DFT results

rVV10 run on Ag2RhI6 (space group R-3) finished: heat of formation = -0.5 eV atom⁻¹